Computed values

Calculations on NaCl-type InTe with r²SCAN+D3(BJ) yield a density of states N(E) averaged over approximately EF ± 0.2 eV of 0.460 states/eV per atom and a mean Fermi speed of 9.870 10⁵ m/s.

With r²SCAN, we obtain for B2 AlTi a density of states N(E) averaged over approximately EF ± 0.2 eV of 0.954 states/eV per atom and a mean Fermi speed of 3.152 10⁵ m/s.